Simulation summary

Within r2SCAN, TiO2 (I41/amd) (anatase structure, in tension along [110], other stresses relaxed) is found to have a Young's modulus E in the linear elastic regime of 182 GPa.